1. FePd4 (space group I4/m), neutral Fe vacancy, Fe-rich: r²SCAN formation enthalpy 1.72 eV
2. tetragonal CuZn2GaTe4 (space group I-42m), neutral Te-site vacancy (VTe), Te-rich: r2SCAN+rVV10 formation enthalpy 3.02 eV
3. (010)-oriented monoclinic Ni2GaS3 surface (space group Cc): r²SCAN surface energy 0.52 J m-2
4. RhMo7Se16 (space group P1): r2SCAN+rVV10 heat of formation -0.63 eV/atom
5. pyrochlore Y2Mn2O7: HSE calculated minimum direct band gap 2.76 eV, calculated Eg^SOC 2.76 eV
6. triclinic Pb2S5 (space group P1): HSE06 with spin-orbit coupling where it matters, averaged at 300 K, over all directions HSE06 mean hole effective mass mh* 0.56 m_e
7. (0001)-oriented rhombohedral In6IrO12 surface (space group R-3): r²SCAN E_ads (H2O, metal/metalloid ion site) -0.84 eV, E_ads (NH3, metal/metalloid ion site) -0.91 eV, adsorption energy difference (H2O minus NH3) at a metal or metalloid cation site 0.07 eV
8. cubic Ag24BiO4(PO4)7 (space group I23): r2SCANh heat of formation -1.14 eV/atom
9. (001)-oriented monoclinic La3N2 surface (space group C2/m): r2SCAN+rVV10 surface energy 0.96 J m-2
10. (3-2-12)-oriented rhombohedral Zr3Pd4 surface (space group R-3): r²SCAN surface energy 1.65 J m-2
11. C16 Zr2Ni (space group I4/mcm), (310) surface, no spin: r²SCAN work function φ 3.60 eV
12. (12-1)-oriented triclinic Ag4Zn3Al2 surface (space group P-1): r2SCAN+rVV10 work function φ 4.65 eV
13. triclinic CsAsBr4 (space group P-1): r2SCAN+rVV10 mean atomic volume 33.2 A^3/atom
14. Hf5Al3N (space group P63/mcm), interstitial H: r²SCAN H–host binding energy for a single guest atom 0.51 eV, excess volume of the cell with one added H atom over the pristine cell 1.2 Å^3, change in total magnetization of the cell upon insertion of one H atom 0.00 μ_B
15. (10-1)-oriented monoclinic Nb2S3 surface (space group P21/m): the study of adsorption in HSE06+D4 (starting from r2SCAN's structures) hydrogen adsorption energy E_ads at the HSE06-D4 level 0.52 eV
16. cubic pyrochlore Cd2Nb2O7: HSE electron complexity factor (HSE06) 1, HSE06 conduction-band effective mass in the light-mass direction 0.38 m_e, effective mass m* of electrons along the axis of largest mass from the HSE06 hybrid functional 0.38 m_e, minimum vertical separation between the two lowest conduction bands near the CBM (HSE06) 0.81 eV, assured HSE06 conduction-band complexity factor 1, assured HSE06 electron DOS effective mass 0.37 m_e